Calculated properties

HgSe (space group R-3) by r2SCAN with spin-orbit coupling -> r2SCAN spin splitting at the valence band maximum 0.000 meV, valence-band-edge Rashba constant calculated with r²SCAN 0.00 eV Å, CB-edge spin splitting Δ_c from r2SCAN 0.000 meV, Rashba parameter at the conduction band minimum (r2SCAN) 0.00 eV Å, valence-band-edge valley splitting calculated with r²SCAN 0.000 meV
monoclinic AuSbTe (space group C2/c) by r2SCAN with spin-orbit coupling -> r2SCAN spin splitting at the valence band maximum 0.000 meV, valence-band-edge Rashba constant calculated with r²SCAN 0.00 eV Å, CB-edge spin splitting Δ_c from r2SCAN 0.000 meV, Rashba parameter at the conduction band minimum (r2SCAN) 0.00 eV Å, valence-band-edge valley splitting calculated with r²SCAN 0.000 meV
orthorhombic HfGeTe4 (space group Cmc2_1) by r2SCAN with spin-orbit coupling -> r2SCAN spin splitting at the valence band maximum 7 meV, valence-band-edge Rashba constant calculated with r²SCAN 0.28 eV Å, r2SCAN share of the spin texture along one axis near the VBM 99 %, overall uniaxial spin fraction at the valence band maximum in r²SCAN 98 %, CB-edge spin splitting Δ_c from r2SCAN 3 meV
Ta4Co5As5 (space group I-4) by r2SCAN with spin-orbit coupling -> r2SCAN spin splitting at the valence band maximum 1 meV, CB-edge spin splitting Δ_c from r2SCAN 27 meV, Rashba parameter at the conduction band minimum (r2SCAN) 0.19 eV Å, fraction of the CBM spin texture along a single axis (r2SCAN) 93 %, overall single-axis fraction of the CBM spin texture (r2SCAN) 46 %
monoclinic La3Bi5O8Te4 (space group Cm) by r2SCAN with spin-orbit coupling -> r2SCAN spin splitting at the valence band maximum 36 meV, CB-edge spin splitting Δ_c from r2SCAN 124 meV, Rashba parameter at the conduction band minimum (r2SCAN) 0.60 eV Å, valence-band-edge valley splitting calculated with r²SCAN 36 meV
tetragonal Cs2KBiBr6 (space group I4/m) by r2SCAN with spin-orbit coupling -> r2SCAN spin splitting at the valence band maximum 0.000 meV, valence-band-edge Rashba constant calculated with r²SCAN 0.00 eV Å, CB-edge spin splitting Δ_c from r2SCAN 0.000 meV, Rashba parameter at the conduction band minimum (r2SCAN) 0.00 eV Å, valence-band-edge valley splitting calculated with r²SCAN 0.000 meV
Cs2SnGeCl6 (space group Fm-3m) by r2SCAN with spin-orbit coupling -> r2SCAN spin splitting at the valence band maximum 0.000 meV, valence-band-edge Rashba constant calculated with r²SCAN 0.00 eV Å, r2SCAN split-off energy at the conduction band minimum 0.369 eV, CB-edge spin splitting Δ_c from r2SCAN 0.000 meV, Rashba parameter at the conduction band minimum (r2SCAN) 0.00 eV Å
hexagonal ordered KW1.5Mo1.5Te3 (space group P-6) by r2SCAN with spin-orbit coupling -> r2SCAN spin splitting at the valence band maximum 9 meV, CB-edge spin splitting Δ_c from r2SCAN 37 meV, valence-band-edge valley splitting calculated with r²SCAN 9 meV